r2SCAN+rVV10 gives the P21/c monoclinic phase of HfO2 with Ce dopants occupying 6.25% of cation sites (epitaxially strained to the (001) plane of the polar phase at -3% biaxial strain, in its own lowest-energy orientation, single Hf30Ce2O64 SQS) an effective coordination number of cerium of 6.5, an average bond length lav of Ce of 2.216 angstrom, an effective coordination number of hafnium of 6.6, an average bond length lav of Hf of 2.101 angstrom, an effective coordination number of oxygen of 3.4 and an average bond length lav of O of 2.106 angstrom. r2SCAN+rVV10 predicts that the P21/c monoclinic phase of ZrO2 with Ce dopants occupying 6.25% of cation sites (epitaxially strained to the (001) plane of the polar phase at -3% biaxial strain, in its own lowest-energy orientation, single Zr30Ce2O64 SQS) (remark: the monoclinic phase is strongly distorted) has an effective coordination number of cerium of 6.5, an average bond length lav of Ce of 2.231 angstrom, an effective coordination number of zirconium of 6.5, an average bond length lav of Zr of 2.117 angstrom, an effective coordination number of oxygen of 3.3 and an average bond length lav of O of 2.125 angstrom.